DFT results

[HSE06] triclinic Ni2Cu13 (P-1, No. 2), neutral copper-on-nickel antisite defect (CuNi), copper-rich, 30 atoms/cell (remark: doubtful: it includes the strain energy of another functional's geometry): defect formation energy = 0.12 eV
[PBEsol] tetragonal Ca4GaSb (P4/mmm, No. 123), neutral antimony-site vacancy (VSb), 24-atom simulation cell, with respect to the elemental phases: defect formation energy = 3.47 eV